[r²SCAN] Co2Ni3PtSn6 [Pm]: average DOS within approximately ±0.4 eV of the Fermi level = 0.390 states/eV per atom
[r2SCAN+rVV10] trigonal Hf3 Se7 Ta1 Te1 [P3m1]: average DOS within approximately ±0.4 eV of the Fermi level = 0.257 states/eV per atom
[optB88-vdW] orthorhombic Nb2 Ta1 Te8 W1 [Imm2]: average DOS within approximately ±0.4 eV of the Fermi level = 0.674 states/eV per atom
[r2SCAN+SOC] monoclinic Ag4 Cu10 Ni1 Pt1 [Pm], -3% [001] uniaxial strain: average DOS within approximately ±0.4 eV of the Fermi level = 0.376 states/eV per atom
[HSEsol] NbPtAg3Pd [Pm], Amm2 order: average DOS within approximately ±0.4 eV of the Fermi level = 0.444 states/eV per atom
[SCAN] monoclinic C2 N1 Si3 W6 [P2], (001) in-plane biaxial strain of +1%: average DOS within approximately ±0.4 eV of the Fermi level = 0.429 states/eV per atom
[mTASK] rhombohedral As1 Mo3 P2 [R32], R32 ordering, 67% unlike pairs: average DOS within approximately ±0.4 eV of the Fermi level = 0.370 states/eV per atom
[HSE06] monoclinic Mo1 Se2 Te10 Ti4 W1 [Cm]: average DOS within approximately ±0.4 eV of the Fermi level = 0.495 states/eV per atom
[r2SCAN+D3(BJ)] TiTe2 [Pa-3]: average DOS within approximately ±0.4 eV of the Fermi level = 0.536 states/eV per atom, electron spin polarization in an energy window around EF = 34.67 %, modulus of rigidity (Hill average) = 35.16 GPa, Hill Young's modulus EH = 87.89 GPa, largest local spin magnetic moment μ_spin = 1.375 μ_B, energy difference ΔE with respect to the octahedral 1T phase = 234.4 meV atom⁻¹
[optB86b-vdW] tetragonal C1 Hf4 O1 [I4₁md]: average DOS within approximately ±0.4 eV of the Fermi level = 0.430 states/eV per atom
[r²SCAN] Pb2TeSe [P4mm]: average DOS within approximately ±0.4 eV of the Fermi level = 0.250 states/eV per atom
[PBEsol+SOC] monoclinic Cd5 O12 V4 [C2/c]: average DOS within approximately ±0.4 eV of the Fermi level = 0.550 states/eV per atom, largest local spin magnetic moment μ_spin = 1.620 μ_B, magnitude of the largest atomic orbital magnetic moment = 0.060 μ_B
[r²SCAN] B2 MnRh, spin spiral, turn angle 120°: average DOS within approximately ±0.4 eV of the Fermi level = 0.763 states/eV per atom, largest local spin magnetic moment μ_spin = 3.881 μ_B, energy relative to the ferromagnetically initialized state = 36.48 meV per Mn atom [lab value: MnRh (tetragonal CuAu (L1_0) type, P4/mmm): ordered moment 2.3 μB (for Mn, 77 K, neutron diffraction)]
[PBEsol] orthorhombic Mo1 Nb3 Ta2 W6 [Immm], under 1.5 GPa: average DOS within approximately ±0.4 eV of the Fermi level = 0.562 states/eV per atom
[LDA] C14H4Te12 [P-1], on the lattice of C14H4Se12: average DOS within approximately ±0.4 eV of the Fermi level = 0.137 states/eV per atom
[HISS+SOC] orthorhombic As4 Ti1 [Cmmm]: average DOS within approximately ±0.4 eV of the Fermi level = 0.303 states/eV per atom